DFT results

According to DFT (r2SCAN), orthorhombic Mn2Rh (Cmcm) has an imaginary part of the dielectric constant due to interband transitions at 0.5 eV of 26, an imaginary part of the dielectric constant due to interband transitions at 0.75 eV of 29, an imaginary part of the dielectric constant due to interband transitions at 1 eV of 30, an imaginary part of the dielectric constant due to interband transitions at 1.25 eV of 30, an imaginary part of the dielectric constant due to interband transitions at 1.5 eV of 37 and an imaginary part of the dielectric constant due to interband transitions at 2 eV of 36.

At the DFT (r2SCAN) level, rhombohedral Au2Sc2Zn15 (R-3m) shows an imaginary part of the dielectric constant due to interband transitions at 0.5 eV of 139, an imaginary part of the dielectric constant due to interband transitions at 0.75 eV of 64, an imaginary part of the dielectric constant due to interband transitions at 1 eV of 42, an imaginary part of the dielectric constant due to interband transitions at 1.25 eV of 29, an imaginary part of the dielectric constant due to interband transitions at 1.5 eV of 20 and an imaginary part of the dielectric constant due to interband transitions at 2 eV of 20.

According to DFT (r2SCAN), trigonal AcLiPt2Si2 (P-3m1) has an imaginary part of the dielectric constant due to interband transitions at 3 eV of 7.8 and an imaginary part of the dielectric constant due to interband transitions at 5 eV of 7.3.

According to DFT (r2SCAN), AcPdPt2Ga2 (P-3m1) has an imaginary part of the dielectric constant due to interband transitions at 3 eV of 7.9 and an imaginary part of the dielectric constant due to interband transitions at 5 eV of 6.5.

At the DFT (r2SCAN) level, Y3Au2Ge4 (C2/m) shows an imaginary part of the dielectric constant due to interband transitions at 3 eV of 14 and an imaginary part of the dielectric constant due to interband transitions at 5 eV of 9.0.

According to DFT (r2SCAN), tetragonal Mn2Si2Tb (I4/mmm) has an imaginary part of the dielectric constant due to interband transitions at 3 eV of 13 and an imaginary part of the dielectric constant due to interband transitions at 5 eV of 9.1.

According to DFT (r2SCAN), tetragonal CuY2Zn (P4/mmm) has an imaginary part of the dielectric constant due to interband transitions at 3 eV of 9.5 and an imaginary part of the dielectric constant due to interband transitions at 5 eV of 6.4.

According to r²SCAN+rVV10, orthorhombic Ba3RhZn (Pmmn) has an imaginary part of the dielectric constant due to interband transitions at 3 eV of 6.8 and an imaginary part of the dielectric constant due to interband transitions at 5 eV of 2.9.

According to DFT (r2SCAN), Sr2Ga5Ge (Cmcm) has an imaginary part of the dielectric constant due to interband transitions at 3 eV of 16 and an imaginary part of the dielectric constant due to interband transitions at 5 eV of 6.0.

At the DFT (r2SCAN) level, cubic InIrRhY (F-43m) shows an imaginary part of the dielectric constant due to interband transitions at 3 eV of 12 and an imaginary part of the dielectric constant due to interband transitions at 5 eV of 8.5.

According to DFT (r2SCAN), hexagonal FrIrO3 (P6_3/mmc) has an imaginary part of the dielectric constant due to interband transitions at 3 eV of 1.7 and an imaginary part of the dielectric constant due to interband transitions at 5 eV of 1.3.

At the DFT (r2SCAN) level, orthorhombic CuYZr (Cmcm) shows an imaginary part of the dielectric constant due to interband transitions at 3 eV of 13 and an imaginary part of the dielectric constant due to interband transitions at 5 eV of 6.6.

According to DFT (r2SCAN), monoclinic Ga8Pd3Y3 (C2/m) has an imaginary part of the dielectric constant due to interband transitions at 0.5 eV of 55, an imaginary part of the dielectric constant due to interband transitions at 0.75 eV of 49, an imaginary part of the dielectric constant due to interband transitions at 1 eV of 44, an imaginary part of the dielectric constant due to interband transitions at 1.25 eV of 36, an imaginary part of the dielectric constant due to interband transitions at 1.5 eV of 35 and an imaginary part of the dielectric constant due to interband transitions at 2 eV of 23.

According to r²SCAN+rVV10, orthorhombic BiLa4Te3 (Cmmm) has an imaginary part of the dielectric constant due to interband transitions at 3 eV of 6.1 and an imaginary part of the dielectric constant due to interband transitions at 5 eV of 9.8.

According to DFT (r2SCAN), La4RuRh2 (C2/m) has an imaginary part of the dielectric constant due to interband transitions at 3 eV of 18 and an imaginary part of the dielectric constant due to interband transitions at 5 eV of 8.3.

At the DFT (r2SCAN) level, orthorhombic Pd2Rh3Ta3 (Pmmm) shows an imaginary part of the dielectric constant due to interband transitions at 3 eV of 20 and an imaginary part of the dielectric constant due to interband transitions at 5 eV of 13.